Calculated properties

With DFT-r2SCAN, we obtain for intermetallic NiCd₈ (I4/mmm, No. 139) a N(E) within ~0.2 eV of EF of 0.386 states/eV per atom. With DFT (LDA), we obtain for intermetallic Ti₄FeRh (P4/mmm, No. 123) a N(E) within ~0.2 eV of EF of 0.864 states/eV per atom.